1. ZnRhSr₂ in Amm2, #38: DFT-r2SCAN interband ε2 (0.5 eV) 21, interband ε2 (0.75 eV) 35, interband ε2 (1 eV) 24, interband ε2 (1.25 eV) 17, interband ε2 (1.5 eV) 17, interband ε2 (2 eV) 13
2. ZnCuSr₂O₂Se₂ in P3m1, #156: DFT-r2SCAN electrons per atom (filled shells, Se 4p) 5.1, band centre from the Fermi level (filled shells, Se 4p) -2.54 eV
3. CuLaSrSeS₂ in Cmcm, #63: r2SCAN+rVV10 electrons per atom (filled shells, La 5d) 1.9, electrons per atom (filled shells, La 4f) 0.2, band centre from the valence band top (filled shells, La 4f) -1.48 eV, electrons per atom (filled shells, Cu 3d) 9.7, band centre from the valence band top (filled shells, Cu 3d) -1.67 eV, electrons per atom (filled shells, Se 4p) 5.0
4. Sc4CoGe8 in Pmm2: DFT-r2SCAN mean Bader basin volume (Sc) 11.4 Å³, mean Bader basin volume (Co) 13.9 Å³, mean Bader basin volume (Ge) 21.4 Å³
5. Mg5In4 in I4/mmm: DFT-r2SCAN bulk modulus 46 GPa
6. ZnNi₃Ca₂Si₄ in P-4m2, #115: DFT-r2SCAN plasma frequency 5.18 eV, rms Fermi velocity 6.09 ×10⁵ m/s, resistivity times mean free path 11.6 ×10⁻¹⁶ Ω m², lowest plasma frequency 4.03 eV, highest plasma frequency 5.67 eV, resistivity times mean free path along best axis 9.76 ×10⁻¹⁶ Ω m²
7. C₁₃H₁₃Cl₂NO in P2₁, #4: r2SCAN+rVV10 formation energy -0.1 eV/atom
8. Tl2Cr2VSe6 in C2/m: DFT-r2SCAN calculated band gap 0.0 eV
9. MgInGa6 in P4/mmm: DFT-r2SCAN states at the Fermi level per eV per atom of its element (In 5s) 0.16, states at the Fermi level per eV per atom of its element (In 5p) 0.18, states at the Fermi level per eV per atom of its element (Ga 4s) 0.12, states at the Fermi level per eV per atom of its element (Ga 4p) 0.28
10. Pd₆Mg₂La₃ in Im-3m, #229: DFT-r2SCAN magnetisation 0.057 T, spin polarisation at Fermi level 4 %
11. SnBaSb in P-6m2, #187: r2SCAN+rVV10 mean Bader basin volume (Ba) 30.1 Å³, mean Bader basin volume (Sn) 36.9 Å³, mean Bader basin volume (Sb) 40.9 Å³
12. BaMgZnS3 in Cmcm: DFT-r2SCAN electron mass (along a) 0.25 m_e, electron mass (along b) 0.70 m_e, electron mass (along c) 1.1 m_e